First-principles data

Ga dangling bond backed by two As atoms and one O atom near the Al<sub>2</sub>O<sub>3</sub> interface with the cation-terminated (001) face of In<sub>0.5</sub>Ga<sub>0.5</sub>As, 0.5 Å into the In0.5Ga0.5As from interface 2, the lower cation-terminated (001) face of In0.5Ga0.5As against Al2O3, total charge 0, reaction: Ga-H + NH3 → Ga-NH2 + H2
functional: RPBE
remark: one path at one site in one model; not checked against measurements
ΔE<sub>IS</sub> relative to a lone neutral passivated DB and NH<sub>3</sub> gas: 0.53 eV
E<sub>TS</sub> − [E(neutral passivated site) + E(NH<sub>3</sub>, gas)]: 1.82 eV
energy of the final configuration relative to an isolated uncharged passivated centre and one NH<sub>3</sub> molecule in vacuum: 0.62 eV